{"compound": "dissociative ionization of gas-phase WFCl5 by electron impact to give WFCl4⁺ + Cl + 2e⁻", "method": "CCSD(T)//ωB97X-D3(BJ)", "remark": "not checked against measurements; some of this molecule's thresholds have a large triples correction", "minimum energy thermochemically required for the reaction at 0 K [eV]": 10.83}
{"compound": "2H-aluminum nitride", "system": "germanium-magnesium pair (Ge_Al–Mg_Al), charge -1, spin 1/2, about C1 symmetry, nucleus: Mg with 4 N at 2.02 to 2.06 Å, part of the defect, 3.24 Å from the atom with the most spin", "method": "HSE", "remark": "this charge is never the stable one; the isotropic part lacks core polarization", "isotropic hyperfine constant a(²⁵Mg) [MHz]": 0.00, "²⁵Mg axial hyperfine parameter b (A∥ = a + 2b) [MHz]": -0.06}